Computed values

Zn replacing Al near the interface of an amorphous Al2O3 layer on amorphous InGaZnO4, 0.4 Å into the amorphous Al2O3 from interface 2, at a site bonded to 4 O, Fermi level at the VBM of amorphous InGaZnO4, against hcp Zn and fcc Al / r2SCAN (remark: one site in one model; not checked against measurements) / E_f (q = -1): 6.40 eV
organosilica glass (SiCOH) with equimolar CH3 and Si (model composition Si22C22O33H66), reaction Si-CH3 + HBr → Si-Br + CH4 of one molecule with one Si-CH3 bond, minimum over the sampled bonds of this type / PBE0-D3(BJ) on r2SCAN+rVV10 geometries (remark: barely checked against measurements; the glass is a bond-switching model; probably about 0.2 eV too low, to judge by coupled cluster on molecules) / transition-state energy relative to the gas-phase molecule and pristine glass: 1.04 eV
β-Si3N4(0001) with NH2 and NH coverages of 6.0 and 6.0 nm⁻², etch step (*N)2(*NH)Si(OH) + H2O(g) + H2O(g) → (*N)(*NH)Si(OH)2 + *NH + H2O(g) (H2O breaking the Si-N back bond (to *N), with a second H2O as the proton's relay), 1.50 nm² surface cell / transition-state theory on RPBE//r2SCAN+rVV10 (remark: r2SCAN+rVV10 missed its lab check on barriers; a lower path may exist) / base-10 logarithm of the first-order rate constant in s⁻¹ for reaction of the adsorbed reactant at 25 °C: -29.4 / base-10 logarithm of the first-order rate constant in s⁻¹ for reaction of the adsorbed reactant at 250 °C: -11.8 / base-10 logarithm of the first-order rate constant in s⁻¹ for reaction of the adsorbed reactant at 600 °C: -2.5
RhH(CO)4* dissociation into RhH(CO)3* and CO* on Rh(111) with 6.0 preadsorbed NH per nm², surface cell area 1.01 nm² / harmonic transition-state theory on rev-vdW-DF2 (remark: this method missed its lab check on clean surfaces' barriers; a bond is so stretched that an adsorbate may be little more than its pieces; the layer rearranges into a higher form than its reference, and a lower one may exist; an adsorbed state may be short-lived; it may split as it lands; no saddle, as the path falls straight to the products; may be too fast, as any rise to the separated fragments isn't counted) / 200 °C forward rate constant, log10(k/s⁻¹): 12.1 / 300 °C forward rate constant, log10(k/s⁻¹): 12.2 / 400 °C forward rate constant, log10(k/s⁻¹): 12.3
amorphous In-Ga oxide (In:Ga = 2:1), O atom (neighbours Ga at 1.85 Å (which has 4 O), Ga at 1.86 Å (4 O), In at 2.21 Å (4 O)), defect-free, quenched sample 1, 1 eV broadening, energy scale calibrated to ZnO's measured peak / LAK with a full core hole on r2SCAN geometries (remark: such values missed their lab check; a learned potential made the glass) / onset energy of the oxygen K-edge NEXAFS spectrum at the 0.25 Mb level: 532.46 eV / O K-edge XAS intensity-weighted average energy (IWAE, 528–548 eV): 538.50 eV / O K-edge NEXAFS peak position (1st of 3): 534.4 eV / energy position of oxygen K-edge XANES peak 2 of 3: 537.1 eV / O K-edge photoabsorption peak location (no. 3 of 3): 545.0 eV
HfO2 in No. 29, H(i)-N(O) complex, charge -1, spin 1/2, on the O site with 3 Hf at a mean 2.10 Å, about C1 symmetry, nucleus: O with 1 H at 2.00 Å and 4 Hf at 2.12 to 2.24 Å, 2.21 Å from the atom with the most spin / HSE06 (remark: this charge is never the stable one; the electron may be partly the host's own; the sign means little, as η is near 1) / electric quadrupole interaction constant eQV_zz/h of O-17: 1.09 MHz / EFG asymmetry parameter η: 0.94
bare wurtzite ZnO(10-10), ordered monolayer of the phosphonic acid C6H6F9O3P (R-PO(OH)2 → RPO3H* + H*, R = 1H,1H,2H,2H-perfluorohexyl, H* on a surface anion), 1.99 molecules per nm², 1 per cell / BEEF-vdW on rev-vdW-DF2 geometries (remark: not checked against measurements) / SAM formation energy per molecule vs the unfunctionalized surface and gas-phase precursor (negative if exothermic): -3.29 eV
bulk SrF2 crystal in Fm-3m, etch reaction SrF2(s) + 2 Hdmae(g) → Sr(dmae)2(g) + 2 HF(g) (dmae = 2-dimethylaminoethoxide) / r2SCAN+rVV10 / overall ΔE per removed atom: 5.24 eV
Si2N2O, N recoil, sinoite lattice with c < b < a, 3-fold Si-coordinated site, cell size 200 atoms, temperature 0 K, [0.24 -0.08 -1] knock-on, 35° off the vector to a bonded neighbour, Si atom 1.4 Å ahead with a lateral offset of 1.0 Å / r2SCAN molecular dynamics (remark: this method missed its lab check in oxides; from the kinematics of one head-on collision with a free atom) / minimum incident Xe ion energy to transfer the threshold displacement energy (any surviving defect): 56.5 eV / threshold electron energy for any lasting knock-on damage: 113 keV
a-InGaZnO (In:Ga:Zn = 1:1:4), O atom (bonded to 1 Ga and 2 Zn; 2.59 Å from the defect) at an O vacancy holding one H (charge -1; as H on metal; the missing O was bonded to 1 In and 2 Zn; nearest metals Zn at 1.6 Å, Zn at 1.8 Å, In at 1.8 Å, Zn at 2.8 Å and In at 2.9 Å) / HSE06 on r2SCAN geometries (remark: such values missed their lab check; a learned potential made the glass; metals trap two of the electrons, and in HSE06 such forms are almost never as stable as charge +1) / ¹⁷O quadrupolar coupling constant C_Q: 4.36 MHz
CHCHCHCHCCHCH adsorbed on the (010) surface of NiSi with mixed Ni/Si termination (lattice parameters b < a < c) / rev-vdW-DF2 / q_Bader(ads): -2.64 e / adsorbate-induced work function change, one adsorbate per 1.16 nm²: -0.52 eV / highest harmonic wavenumber of the adsorbate: 3052 cm⁻¹
a single Zr adatom on Os(0001) / r2SCAN+rVV10 / nearest-neighbour distance to Os at the preferred adsorption site: 2.57 angstrom / zad − z_top(clean) at the lowest-energy site: 2.01 angstrom / atoms-in-molecules (AIM) charge at the lowest-energy site: 1.32 e / abs(μ_spin) on the adatom (Hirshfeld, lowest site): 0.00 μ_B / hcp-site energy referenced to the fcc site: -0.363 eV
clean Cu2O(111), surface Cu atom (bonded to O, and to N of the adsorbate; 0.6 Å below the adsorbate-free surface's top heavy atom) beside intact adsorbed aniline, coverage = 0.81/nm2 / PBEsol ΔSCF on r2SCAN+rVV10 geometries (remark: its lab check passed, but had no case like this; another termination may be more stable; the surface is metastable, as it has a lower form; includes a rearrangement of the slab; less sure for a transition metal in a compound) / Cu 2p3/2 BE shift from the substrate signal: 0.45 eV
reaction Sc(Me-amd)2* → Sc(CH3NC(CH3)NCH2)(Me-amd)* + H* on Sc/Si-terminated ScSi(010) (axes c < a < b), Me-amd: N,N'-dimethylacetamidinate / RPBE//rev-vdW-DF2 / ETS − EIS, with the adsorbed reactant as initial state: 1.08 eV
3C-SiC, Mn(Si) center, 3C polytype, charge +1, spin 1, about Td symmetry, nucleus: Si with 4 C at 1.88 to 1.89 Å, 5.34 Å from the atom with the most spin, mean of 12 alike / r2SCAN on HSE06 geometries (remark: may be spin-contaminated) / Voronoi spin population of the atom: 0.000 electrons
TaN(001)/a-HfO2/TaN(001) stack with 4.8 extra O atoms per nm², interstitial H (3.2 Å into the electrode from the electrode's outer plane; nearest its centre are H at 0.0 Å, Ta at 1.7 Å and Ta at 1.8 Å) in a stack / PBEsol on r2SCAN geometries (remark: atoms' shifts narrowly missed their lab check; one small model of the interface; the stack has a lower, rebuilt form) / defect-induced initial-state N 1s binding-energy shift for one atom 3.4 Å from the defect center (higher-valued of 2 site types at that distance): 0.13 eV / initial-state N 1s core-level shift (CLS) in binding energy due to the defect for a single atom at 3.5 Å from its centre (3rd highest in value of 3 inequivalent sites there): -0.45 eV / defect-induced N 1s BE shift without final-state effects (one atom 3.5 Å from the defect center, 2nd highest signed value of the 3 site types there): -0.10 eV / defect-induced initial-state N 1s binding-energy shift for one atom 3.5 Å from the defect center (highest value among 3 site types at that distance): 0.08 eV
inward diffusion of F at the Co/Si-terminated CoSi2(110) surface, 1.2 F atoms/nm², from its most stable site on the surface to that up to 2.15 Å deep / rev-vdW-DF2 + harmonic transition-state theory (remark: not checked against measurements) / log10 k (k in s⁻¹) at 200 °C: -32.7 / log10 k (k in s⁻¹) at 300 °C: -24.8 / log10 k (k in s⁻¹) at 400 °C: -19.3
nitrided SiO2 film on the Si(001) substrate, Si dangling bond (backed by three O) with P in place of the Si (charge 0; 5.9 Å into the amorphous SiO2 from the interface; nearest its centre are P at 0.0 Å, O at 1.6 Å and O at 1.6 Å) in a stack / PBEsol on HSE06 geometries (remark: atoms' shifts narrowly missed their lab check; one small model of the interface) / mean initial-state O 1s core-level shift (CLS) in binding energy due to the defect for 2 atoms at 1.6 Å from its centre (lower in value of 2 inequivalent sets there): 0.33 eV / defect-induced initial-state O 1s binding-energy shift for one atom 1.6 Å from the defect center (higher-valued of 2 site types at that distance): 0.38 eV / defect-induced initial-state ΔEB(Si 2p) for one atom at a distance of 2.9 Å from the defect center: 0.14 eV / defect-induced initial-state ΔEB(Si 2p) for one atom at a distance of 3.0 Å from the defect center: 0.15 eV / defect-induced initial-state ΔEB(Si 2p) for one atom at a distance of 3.1 Å from the defect center: 0.15 eV / defect-induced initial-state ΔEB(O 1s) for one atom at a distance of 3.2 Å from the defect center: 0.02 eV
amorphous SiBCN with 8% H (modelled as Si28B24N54C8H10), reaction B-C + HBr → B-Br + H-C of one molecule with one B-C bond, at one 1.61 Å bond picked for a low transition state and for a low product, with the attacked B bonded to 2 N and 1 C, and the leaving C to 4 B at angles of 109°, 111° and 118° to the bond / r2SCAN on r2SCAN+rVV10 geometries (remark: the same calculation in r2SCAN+rVV10 missed its lab check on reaction energies; the glass is a bond-switching model; this glass's gap and easiest reactions may be those of defects) / reaction energy relative to the gas-phase molecule and the pristine glass (negative = exothermic): -1.07 eV
SiBr* + H* → HBr* + Si* on Mo5Si3 (110), Si-terminated surface / optB88-vdW//rev-vdW-DF2 (remark: not checked against measurements) / surface reaction energy ΔE, each adsorbate in its own cell: 1.82 eV
non-crystalline Ga-Zn oxide of metal composition Ga:Zn = 1:1, H atom (neighbours Ga at 1.56 Å (which has 3 O); nearest O at 2.40 and 2.72 Å) at an O vacancy with one H 3.2 Å away (charge 0; as H on metal; the missing O was bonded to 2 Ga and 1 Zn; the metals nearest to the vacant site are Ga at 1.6 Å, Zn at 1.7 Å, Zn at 2.6 Å, Ga at 3.1 Å and Ga at 3.2 Å) / r2SCAN (remark: a learned potential made the glass; this form is never the stable one in HSE06) / s contribution to the local spin moment in the PAW sphere: 0.014 electrons
tetragonal ZrO2, Be(Zr) center / HSE06 / ZPL of the conduction-band-to-defect transition (initial charge state +3): 4.27 eV / E_rel (e⁻ capture at q = +3): 1.72 eV / ⟨ħω⟩ (e⁻ capture, initial q = +3): 88 meV / lower-bound estimate of the Huang–Rhys parameter S for electron trapping in charge state +3: 19.5 / classical ΔEb for nonradiative electron capture at charge +3: 0.94 eV / emission peak energy for radiative electron capture in charge state +3: 2.55 eV
amorphous In-Zn oxide (In:Zn = 1:2), In atom (neighbours O at 2.10, 2.16, 2.19, 2.20 and 2.23 Å; nearest metal Zn at 2.95 Å; 2.63 Å from the defect) at an O vacancy with one H 3.9 Å away (charge 0; as H on metal; the missing O was bonded to 1 In and 3 Zn; the metals nearest to the vacant site are In at 1.9 Å, Zn at 1.9 Å, In at 2.4 Å, In at 2.6 Å and Zn at 3.2 Å) / LAK on r2SCAN geometries (remark: not checked against measurements; a learned potential made the glass; it may ionize in a larger cell; the isotropic part lacks core polarization; this form is never the stable one in HSE06) / Fermi contact term for ¹¹⁵In: 17.6 MHz / weakest principal hyperfine coupling to the indium-115 nucleus: 14.5 MHz / ¹¹⁵In A-tensor principal value (middle by absolute value): 15.3 MHz / largest-magnitude principal value of the ¹¹⁵In hyperfine tensor: 22.8 MHz
Bi-for-W substitution in amorphous Ni55W45, averaged over sites / r2SCAN (remark: not checked against measurements; a learned potential made the glass; only 1 site gave a value) / substitutional formation energy referenced to bulk Bi and bulk W: 2.11 eV